At the HSE06 level, Tl2H2I3Br (space group No. 42) (under biaxial strain of -1% in the (001) plane) shows a distance from hydrogen to the furthest atom in its first coordination sphere of 1.898 Å.